First-principles data

adsorbed manganese cluster of 4 atoms on the clean W-terminated WC(0001) surface, most stable three-dimensional or standing geometry by r²SCAN+rVV10 -> r_min(Mn-Mn) within the cluster 2.64 Å, shortest bond length to surface W 2.72 Å, net Bader charge of the cluster 0.49 e, ms of the cluster (Hirshfeld, net) 8.7 Bohr magnetons, binding energy of the cluster to the surface, relative to the free cluster in the same frozen geometry (positive if bound) 8.01 eV
4H-CSi, chlorine–boron complex (Cl_C–B_C), 4H polytype, charge +1, spin 1/2, on the hexagonal site of C and the quasi-cubic site of C, about Cs symmetry, nucleus: Cl with 4 Si at 2.24 to 2.49 Å, part of the defect, 2.49 Å from the atom with the most spin by HSE06 (remark: the isotropic part lacks core polarization; in a test radical the isotropic part was over 25% off the all-electron value) -> chlorine-35 hyperfine interaction principal value closest to zero 49.1 MHz, intermediate-magnitude principal value of the ³⁵Cl hyperfine tensor 49.4 MHz, ³⁵Cl principal hyperfine coupling constant of largest magnitude 53.5 MHz
pre-reaction complex of the gas-phase insertion ReCl5 + SiCl2 → Re(SiCl3)Cl4, S = 1 by ωB97X-D3(BJ) -> ΔS(298 K, 1 bar) relative to separated reactants -166.3 J/(mol K), bond length d_Re–Cl of the additional bond between the two reacting species 2.46 Å, MBO of the extra Re–Cl bond between the two reactants 0.57, sum of Hirshfeld charges on the atoms of the first reactant 0.02 e, sum of atomic spin populations over the first reactant 1.95
m-O2Zr, nitrogen incorporated on the oxygen sublattice, at the O site with 4 Zr neighbors (average distance 2.21 Å), spin moment 1 μB in the 0 charge state and 0 μB in the -1 charge state, with the 0 charge state in a metastable structure by DD-r²SCAN (remark: one charge is never the lowest (negative U); such values missed their lab check) -> luminescence band width at 0 K for capture of an electron by the defect with charge 0 0.58 eV
interstitial C close to the interface of a nitrided SiO2 layer on 4H-SiC(11-20), 0.9 Å into the 4H-SiC from interface 2, bonded to 1 O at charge +2, bonded to 1 N + 3 Si at charge -2 by TASK (remark: one site in one model; includes a wider rearrangement of the stack; the same calculation in HSE06 missed its lab check) -> (-1/-2) charge transition level above the VBM of 4H-SiC 2.55 eV
alpha-Al2O3, niobium incorporated on the aluminum sublattice, charge -1, spin 3/2, about C3 symmetry, nucleus: Al with 6 O at 1.81 to 1.98 Å, 3.55 Å from the atom with the most spin, mean of 3 alike by HSE06 (remark: the isotropic part lacks core polarization) -> smallest-magnitude principal component of A(²⁷Al) 5.94 MHz, aluminum-27 A-tensor principal value ranked second by magnitude 6.05 MHz, principal ²⁷Al hyperfine coupling of largest magnitude 7.70 MHz
am-Ga2O3, O atom (bonded to 3 Ga; 3.30 Å from the defect) at an O vacancy (charge 0; the missing O was bonded to 4 Ga; nearest metals Ga at 1.2 Å, Ga at 1.7 Å, Ga at 2.2 Å, Ga at 2.5 Å and Ga at 3.5 Å) by LAK on r²SCAN geometries (remark: such values missed their lab check; a learned potential made the glass) -> C_Q(¹⁷O) 4.95 MHz
gas-phase reaction CoCp(CO) + Si(OOH)(OSiH3)3 → CoH(OOSi(OSiH3)3)Cp(CO), second reactant: a molecular model of a hydroperoxide; surface modeled: silica by ωB97X-D3(BJ) -> H···O distance for the cleaved bond in the product 2.29 Å, H-O Mayer BO (cleaved bond, product) 0.02, Co–H internuclear separation for the product's new bond 1.44 Å, BO_Mayer(Co–H) of the new bond in the product 0.85, Co–O internuclear separation for the product's new bond 1.86 Å, BO_Mayer(Co–O) of the new bond in the product 0.69
melt-quenched amorphous InGaZnO4 (quench rate 3 K/ps), O atom (neighbours Ga at 1.77 Å (which has 3 O), Ga at 1.83 Å (4 O), Zn at 2.08 Å (5 O); 3.12 Å from the defect) at an O vacancy (charge +2; the missing O was bonded to 1 In, 1 Ga and 1 Zn; nearest metals In at 2.1 Å, Ga at 2.4 Å, Zn at 2.7 Å, Ga at 3.6 Å and Ga at 3.7 Å) by LAK with a full core hole on r²SCAN geometries (remark: such values missed their lab check; a learned potential made the glass; includes a lasting rearrangement of the glass) -> O K-edge XANES onset shift (same atom, with defect minus without) -1.52 eV, O K-edge XAS centroid shift vs. the same atom in the defect-free structure -0.23 eV
Ir(CH2CHCH2)3* → Ir(CH2CHCH2)2(CH2CHCH)* + H* on Ir(111) already carrying 1.9 × 10¹⁴ CH2CHCH2/cm², A = 1.61 nm² by harmonic transition-state theory on rev-vdW-DF2 (remark: this method missed its lab check on clean surfaces' barriers; may be too fast, as any rise to the separated fragments isn't counted) -> log10 of the forward rate constant in s⁻¹ at 200 °C 6.4, log10 of the forward rate constant in s⁻¹ at 300 °C 7.8, log10 of the forward rate constant in s⁻¹ at 400 °C 8.7
dissociation of adsorbed Cu(CH3N(CH2)CH2CH(CH3)O) into adsorbed Cu and adsorbed CH3N(CH2)CH2CH(CH3)O on Al/Cu-terminated θ-CuAl2(101) by r²SCAN+rVV10//rev-vdW-DF2 (remark: this method puts whole depositions too far uphill; the surface itself rearranges) -> reaction energy E_rxn, non-interacting separate adsorbates 0.13 eV
the aqueous cleavage of the Si-O bond of Si(CH3)2(OH)-OSi(OH)3 (a cluster model of a low-k organosilicate) by H3PO4 with H3O⁺, 3 further explicit waters, etchant at 1 mol/L, its parts already together, associative path by B3LYP-D4/C-PCM (remark: this method missed its lab check) -> Gibbs free energy rise ΔG (25 °C, between the two barrier-defining points of ωB97M-V) 92.5 kJ mol⁻¹
m-HfO2, strontium–sulfur complex (Sr_Hf–S_O), charge -1, spin 1/2, on the O site with 3 Hf at a mean 2.08 Å, about C1 symmetry, nucleus: Sr with 6 O at 2.27 to 2.47 Å and 1 S at 2.92 Å, part of the defect, 2.92 Å from the atom with the most spin by PBEsol on HSE06 geometries (remark: this charge is never the stable one; the isotropic part lacks core polarization) -> isotropic ⁸⁷Sr hyperfine coupling constant -3.73 MHz, axial hyperfine constant b(⁸⁷Sr) (with A∥ = a + 2b) -2.06 MHz
antipolar orthorhombic (Pbca) HfO2 with Gd on 6.25% of the cation sites and compensating vacancies on 1.56% of the O sites, clamped to the polar phase's (111) plane at -2% biaxial strain, in its own lowest orientation, one quasi-random Hf30Gd2O63 cell by LDA (remark: not checked against measurements) -> energy above the polar Pca2_1 film -11.6 meV per formula unit
clean 2×1-reconstructed Si0.75Ge0.25(001) surface, band of the antisymmetric P-H stretch of PH2 bonded to Si (one mode per cell) at the reacting site after the step PH3(g) → PH2* + H* (at the two atoms of one dimer (bare Si and bare Si)), simulation cell of 2.4 nm² by rev-vdW-DF2 (remark: the product may have lower forms) -> average length of the stretching bonds 1.437 Å
anatase O2Ti (I41/amd), potassium interstitial, in the most stable geometry along its diffusion pathway by HSE06 (remark: not checked against measurements) -> charge-state +1 relaxation volume, Fermi level pinned to the valence band edge 17.0 Å3, relaxation volume of the defect with charge +1, electron chemical potential at the CBM 16.8 Å3